Computed values

| crystal | symmetry | functional | result |
|---|---|---|---|
| monoclinic MgVF$_{5}$ | P2$_{1}$/c, No. 14 | r²SCAN+U | number of electrons in occupied 3d states per V atom 2.9; DOS-weighted average of E − E$_{VBM}$ over occupied V 3d states -2.34 eV; number of electrons in occupied 2p states per F atom 5.7; DOS-weighted average of E − E$_{VBM}$ over occupied F 2p states -4.84 eV |
| orthorhombic Y$_{3}$MgAg$_{3}$In$_{2}$ | Amm2, No. 38 | r2SCAN | number of electrons in occupied 4d states per Y atom 2.1; mean energy of the filled yttrium 4d states measured from the Fermi level -1.83 eV; number of electrons in occupied 4d states per Ag atom 9.7; mean energy of the filled silver 4d states measured from the Fermi level -5.37 eV; number of electrons in occupied 5s states per In atom 1.3; mean energy of the filled indium 5s states measured from the Fermi level -5.81 eV |
| monoclinic Pb$_{2}$YbSbO$_{6}$ | C2/m, No. 12 | r2SCAN | number of electrons in occupied 4f states per Yb atom 13; DOS-weighted average of E − E$_{VBM}$ over occupied Yb 4f states -1.40 eV; number of electrons in occupied 5s states per Sb atom 0.7; DOS-weighted average of E − E$_{VBM}$ over occupied Sb 5s states -7.99 eV; number of electrons in occupied 5p states per Sb atom 1.1; DOS-weighted average of E − E$_{VBM}$ over occupied Sb 5p states -4.74 eV |
| monoclinic Cu$_{2}$AgAu | Cm, No. 8 | r2SCAN | number of electrons in occupied 3d states per Cu atom 9.8; mean energy of the filled copper 3d states measured from the Fermi level -2.62 eV; number of electrons in occupied 4d states per Ag atom 9.9; mean energy of the filled silver 4d states measured from the Fermi level -5.08 eV; number of electrons in occupied 5d states per Au atom 9.7; mean energy of the filled gold 5d states measured from the Fermi level -4.86 eV |
| orthorhombic ZnTe$_{5}$ | Cmmm, No. 65 | r²SCAN+rVV10 | number of electrons in occupied 3d states per Zn atom 10; mean energy of the filled zinc 3d states measured from the Fermi level -7.17 eV; number of electrons in occupied 5s states per Te atom 1.9; mean energy of the filled tellurium 5s states measured from the Fermi level -11.43 eV; number of electrons in occupied 5p states per Te atom 4.2; mean energy of the filled tellurium 5p states measured from the Fermi level -3.14 eV |
| SrPd2Ge2 | I4/mmm | r2SCAN | number of electrons in occupied 4d states per Pd atom 9.3; mean energy of the filled palladium 4d states measured from the Fermi level -3.46 eV; number of electrons in occupied 4s states per Ge atom 1.5; mean energy of the filled germanium 4s states measured from the Fermi level -8.79 eV; number of electrons in occupied 4p states per Ge atom 3.0; mean energy of the filled germanium 4p states measured from the Fermi level -3.07 eV |
| monoclinic CuSeS | P2/m, No. 10 | r2SCAN | number of electrons in occupied 3d states per Cu atom 9.6; mean energy of the filled copper 3d states measured from the Fermi level -2.76 eV; number of electrons in occupied 4p states per Se atom 4.4; mean energy of the filled selenium 4p states measured from the Fermi level -4.12 eV; number of electrons in occupied 3p states per S atom 4.4; mean energy of the filled sulfur 3p states measured from the Fermi level -4.21 eV |
| orthorhombic Y$_{2}$CoIrAl | Imm2, No. 44 | r2SCAN | number of electrons in occupied 3p states per Al atom 2.4; mean energy of the filled aluminum 3p states measured from the Fermi level -2.70 eV |